Calculated properties

orthorhombic Fe2U3Ge7 (space group Cmmm) / r2SCAN / ΔE_f: -0.31 eV/atom
tetragonal ordered Hg0.25Cd0.75Te (space group I-42m) / HSEsol / ΔE_f: -0.47 eV/atom
BaAg2GeTe4 (space group I222) / r2SCAN / ΔE_f: -0.61 eV/atom
CsMnCl3 (space group R-3m) / r²SCAN+U+rVV10 / ΔE_f: -1.98 eV/atom [experiment: formation enthalpy = -228.8 kcal/mol (CsMnCl3-I, rhombohedral, 298 K, solution calorimetry)]